DFT results

1. Cu$_2$O(100) with 5.6 bridging OH/nm² (model of native copper oxide), bis(ethylcyclopentadienyl)ruthenium adsorbed on a full inhibitor layer of aniline (bound by aniline + OH* → C6H6N* + H2O; 4.2 per nm²), slab cell with a surface area of 1.43 nm²: rev-vdW-DF2//r2SCAN+rVV10 (remark: not checked against measurements) adsorption energy of the intact molecule, negative when bound -0.61 eV
2. adsorbate-free amorphous HfO$_2$, MoCl5 adsorbed on a full inhibitor layer of aniline (bound by aniline → C6H6N* + H*; 1.7 per nm²), less one molecule per cell,, slab cell with a surface area of 1.19 nm²: rev-vdW-DF2//r2SCAN+rVV10 (remark: not checked against measurements; includes a rearrangement of the surface; one patch of a glass that a learned potential made; the reference layer relaxed to a lower form) adsorption energy of the intact molecule, negative when bound -2.51 eV